Relaxed structures from a DFT study of these cases:
- (cyclopentadienyl)tris(dimethylamido)hafnium adsorbed on a full inhibitor layer of butyltrihydroxysilane (bound by Si(nBu)(OH)3 → SiC4H11O3* + ½ H2; 5.4 per nm²) on bare Cu(111)
- the reaction HfCp(NMe2)3 → Hf(C5H5)(NMe2)2* + NMe2* (HfCp(NMe2)3 = (cyclopentadienyl)tris(dimethylamido)hafnium) at a full inhibitor layer of butyltrihydroxysilane (bound by Si(nBu)(OH)3 → SiC4H11O3* + ½ H2; 5.4 per nm²) on bare Cu(111)
- the reaction HfCp(NMe2)3 → C11H22HfN3* + H* (by C-H scission; HfCp(NMe2)3 = (cyclopentadienyl)tris(dimethylamido)hafnium) at a full inhibitor layer of butyltrihydroxysilane (bound by Si(nBu)(OH)3 → SiC4H11O3* + ½ H2; 5.4 per nm²) on bare Cu(111)
- the reaction [C4H11O3Si]* + HfCp(NMe2)3 → NMe2* + [C4H11O3Si]Hf(C5H5)(NMe2)2* (HfCp(NMe2)3 = (cyclopentadienyl)tris(dimethylamido)hafnium) at a full inhibitor layer of butyltrihydroxysilane (bound by Si(nBu)(OH)3 → SiC4H11O3* + ½ H2; 5.4 per nm²) on bare Cu(111)
- (cyclopentadienyl)tris(dimethylamido)hafnium adsorbed on a full inhibitor layer of butyltrihydroxysilane (bound by Si(nBu)(OH)3 → SiC4H11O3* + ½ H2; 5.4 per nm²), less one molecule per cell, on bare Cu(111)
- the reaction [C4H11O3Si]H* + HfCp(NMe2)3 → [C4H11O3Si]Hf(C5H5)(NMe2)2* + HNMe2 (HfCp(NMe2)3 = (cyclopentadienyl)tris(dimethylamido)hafnium) at a full inhibitor layer of butyltrihydroxysilane (bound by Si(nBu)(OH)3 → SiC4H11O3* + ½ H2; 5.4 per nm²), less one molecule per cell, on bare Cu(111)
- the reaction HfCp(NMe2)3 → C11H22HfN3* + H* (by C-H scission; HfCp(NMe2)3 = (cyclopentadienyl)tris(dimethylamido)hafnium) at a full inhibitor layer of butyltrihydroxysilane (bound by Si(nBu)(OH)3 → SiC4H11O3* + ½ H2; 5.4 per nm²), less one molecule per cell, on bare Cu(111)
- the reaction HfCp(NMe2)3 → Hf(C5H5)(NMe2)2* + NMe2* (HfCp(NMe2)3 = (cyclopentadienyl)tris(dimethylamido)hafnium) at a full inhibitor layer of butyltrihydroxysilane (bound by Si(nBu)(OH)3 → SiC4H11O3* + ½ H2; 5.4 per nm²), less one molecule per cell, on bare Cu(111)

They can include metastable forms and reference structures, such as a clean host or a free molecule. Learned potentials proposed many of the starting structures, and made any amorphous part.

A slab (C39Cu108H100HfN3O21Si7), relaxed in r2SCAN+rVV10 with the first 54 atoms held:
279
Lattice="13.0813 0 0 -6.5407 11.3288 0 0 0 35" pbc="T T F"
Cu 2.907 0 6
Cu 7.267 0 6
Cu 11.628 0 6
Cu 0.727 1.259 6
Cu 5.087 1.259 6
Cu 9.448 1.259 6
Cu -1.454 2.518 6
Cu 2.907 2.518 6
Cu 7.267 2.518 6
Cu 0.727 3.776 6
Cu 5.087 3.776 6
Cu 9.448 3.776 6
Cu -1.454 5.035 6
Cu 2.907 5.035 6
Cu 7.267 5.035 6
Cu -3.634 6.294 6
Cu 0.727 6.294 6
Cu 5.087 6.294 6
Cu -1.454 7.553 6
Cu 2.907 7.553 6
Cu 7.267 7.553 6
Cu -3.634 8.811 6
Cu 0.727 8.811 6
Cu 5.087 8.811 6
Cu -5.814 10.07 6
Cu -1.453 10.07 6
Cu 2.907 10.07 6
Cu 1.454 0 8.055
Cu 5.814 0 8.055
Cu 10.174 0 8.055
Cu -0.727 1.259 8.055
Cu 3.634 1.259 8.055
Cu 7.994 1.259 8.055
Cu 1.454 2.518 8.055
Cu 5.814 2.518 8.055
Cu 10.174 2.518 8.055
Cu -0.727 3.776 8.055
Cu 3.634 3.776 8.055
Cu 7.994 3.776 8.055
Cu -2.907 5.035 8.055
Cu 1.454 5.035 8.055
Cu 5.814 5.035 8.055
Cu -0.727 6.294 8.055
Cu 3.634 6.294 8.055
Cu 7.994 6.294 8.055
Cu -2.907 7.553 8.055
Cu 1.454 7.553 8.055
Cu 5.814 7.553 8.055
Cu -5.087 8.811 8.055
Cu -0.727 8.811 8.055
Cu 3.634 8.811 8.055
Cu -2.907 10.07 8.055
Cu 1.454 10.07 8.055
Cu 5.814 10.07 8.055
Cu 10.883 1.227 10.086
Cu 6.493 1.258 10.101
Cu 0.013 2.5 10.096
Cu 8.714 2.489 10.117
Cu 2.181 3.749 10.085
Cu 6.521 3.747 10.096
Cu 10.893 3.781 10.099
Cu -0.029 5.031 10.101
Cu 4.361 5.01 10.119
Cu 8.734 5.02 10.106
Cu 2.169 6.274 10.059
Cu 6.53 6.285 10.097
Cu -0.011 7.522 10.092
Cu 4.376 7.543 10.11
Cu 8.709 7.512 10.109
Cu -2.166 8.799 10.111
Cu 2.177 8.817 10.065
Cu 6.527 8.78 10.114
Cu 4.373 10.041 10.12
Cu -4.368 10.06 10.079
Cu -0.038 10.059 10.074
Cu 2.169 11.319 10.062
Cu 6.512 11.326 10.126
Cu 2.169 1.233 10.169
Cu 4.336 2.502 10.16
Cu -2.197 6.277 10.167
Cu -2.206 11.305 10.177
Cu 11.616 2.495 12.035
Cu 7.266 5.002 12.036
Cu 2.894 7.571 12.032
Cu -3.62 8.779 12.04
Cu 0.739 8.819 12.048
Cu 0.697 11.318 12.021
Cu 9.423 1.229 12.131
Cu 7.25 2.471 12.137
Cu 0.687 3.748 12.073
Cu 9.431 3.721 12.119
Cu 2.935 5.044 12.063
Cu 5.068 6.282 12.133
Cu 0.718 6.353 12.11
Cu -1.441 7.548 12.15
Cu 7.278 7.543 12.142
Cu 2.857 10.031 12.079
Cu 7.254 10.042 12.059
Cu 0.668 1.242 12.202
Cu 5.036 1.233 12.211
Cu 2.856 2.496 12.204
Cu 5.109 3.751 12.189
Cu -1.455 4.987 12.221
Cu 9.439 6.27 12.235
Cu 5.079 8.819 12.238
Cu -1.433 10.05 12.229
Cu -3.681 11.266 12.224
Cu 5.077 11.311 12.196
O 1.5 5.156 13.486
O 3.477 11.296 13.626
O 9.588 3.474 14.149
O 5.201 3.77 14.245
O 4.893 6.22 14.206
O -0.818 7.444 14.163
O 7.271 7.453 14.175
O -1.011 10.063 14.228
O -4.215 10.731 14.237
O 0.45 1.169 14.253
O -1.441 5.017 14.331
O 9.302 6.156 14.312
O 5.068 8.786 14.261
O 4.959 1.213 14.414
O 2.741 3.051 14.427
H 8.723 3.075 14.428
H 3.696 3.35 14.412
H 5.09 5.244 14.399
H -1.027 6.462 14.372
H 8.038 6.805 14.394
H 5.143 0.236 14.541
O 7.376 2.278 14.471
H 3.402 8.615 14.547
H 7.612 1.297 14.637
H 0.327 2.097 14.642
H -3.804 9.883 14.567
O 2.499 8.992 14.693
H 0.401 10.639 14.663
Si 1.723 4.285 14.841
H -0.471 4.068 14.89
Si 10.115 4.878 14.874
Si 5.774 7.465 14.853
H -3.358 7.686 14.891
Si 2.731 10.607 14.911
Si 5.817 2.491 14.996
O 1.183 11.189 14.978
Si -1.369 8.723 15.051
H 6.029 9.879 15.086
Si 1.182 0.071 15.241
O 0.329 3.505 15.21
O -3.014 8.579 15.159
O 6.662 10.287 15.733
H 3.355 5.608 16.074
C 2.329 5.282 16.279
H 1.738 6.208 16.326
H 2.826 1.379 16.433
H 4.616 10.967 16.429
C 3.528 11.004 16.534
H 11.093 2.736 16.551
H 0.477 8.785 16.619
C 1.938 0.821 16.747
C 9.929 4.567 16.703
C 5.912 7.293 16.704
C -0.611 8.723 16.737
H 9.824 0.712 16.802
C 5.803 2.702 16.836
H 8.92 4.149 16.844
H 7.957 6.591 16.798
H 7.79 8.332 16.866
H 6.346 3.639 17.035
H 5.466 6.334 16.996
H -0.652 6.58 17.04
H 1.239 1.56 17.158
H 4.774 2.889 17.167
C 10.976 3.584 17.238
C 7.352 7.399 17.228
H 5.294 8.068 17.173
H 7.417 1.319 17.281
H -1.128 4.078 17.25
H -3.132 5.494 17.283
H 3.183 9.011 17.309
H -0.916 9.633 17.27
H -3.525 10.391 17.424
H 5.821 0.657 17.534
H 2.795 3.577 17.536
C 2.261 4.532 17.614
H -2.074 7.416 17.643
C -0.982 7.491 17.562
C 3.08 10.049 17.65
C 6.419 1.569 17.661
H 1.222 4.26 17.831
C -4.238 11.125 17.826
H 2.01 10.184 17.855
H -5.128 10.55 18.109
H 12.073 1.386 18.481
H 3.87 5.607 18.54
H 9.767 2.435 18.602
C 10.683 3.041 18.631
H 4.937 10.125 18.723
H 3.767 1.047 18.773
C 2.839 5.323 18.78
C 7.466 7.343 18.75
H 2.286 6.264 18.883
H 0.693 7.697 18.893
C 3.866 10.222 18.943
H 7.755 5.206 18.953
C -0.384 7.503 18.962
H 8.495 7.594 19.035
C 2.899 0.446 19.068
C 6.52 1.903 19.145
H 6.071 5.707 19.117
C -1.234 2.213 19.16
H -0.334 2.829 19.244
H -0.186 5.359 19.193
H 6.832 8.126 19.186
H 7.181 2.769 19.27
H 10.474 3.876 19.311
C 7.101 5.99 19.348
H 3.73 11.243 19.316
H 2.17 1.15 19.487
H 5.538 2.221 19.513
H -0.805 8.349 19.518
H 8.031 0.431 19.65
C -0.643 6.206 19.711
H 3.631 8.194 19.674
H -2.489 10.062 19.72
H -1.717 6.01 19.769
H -0.166 11.192 19.854
C 7.03 0.731 19.97
H 3.383 3.628 20.017
C 3.458 9.22 20.013
H 11.64 1.79 20.144
C 2.808 4.555 20.094
C -3.231 10.758 20.123
H 2.393 9.314 20.247
H 1.783 4.287 20.368
H 7.205 5.994 20.435
H -4.09 10.167 20.454
H -0.253 6.235 20.73
H 3.227 5.143 20.913
H 4.015 9.363 20.941
H 7.079 0.971 21.034
H -2.793 11.237 21.002
H -2.802 8.054 21.128
H 9.721 5.44 21.298
H 0.18 9.286 21.315
H -1.772 4.081 21.649
H -0.118 3.479 21.743
H 1.656 7.407 21.771
C -3.167 7.538 22.003
C -3.443 6.158 22.098
C -1.012 3.719 22.339
C -0.201 9.229 22.346
H -1.235 9.572 22.341
H -1.367 2.769 22.77
C 1.295 7.449 22.811
N -0.088 7.891 22.879
H 0.39 9.946 22.937
H 1.416 6.452 23.242
C -3.423 8.121 23.267
N -0.711 4.692 23.367
C 9.211 5.882 23.42
H 1.961 8.135 23.357
H -3.298 9.162 23.527
H 1.256 3.961 23.663
Hf -1.452 6.589 23.663
H 8.934 4.912 23.806
C -3.862 7.098 24.143
C 0.331 4.159 24.23
H 0.025 3.203 24.682
H 0.568 4.856 25.034
H -4.127 7.223 25.182
N -1.022 6.826 25.639
H 0.248 8.485 25.557
H -2.251 5.179 26.089
C -0.237 7.846 26.296
C -1.667 5.953 26.597
H 0.544 7.401 26.932
H -0.855 8.483 26.949
H -0.93 5.438 27.231
H -2.347 6.502 27.267
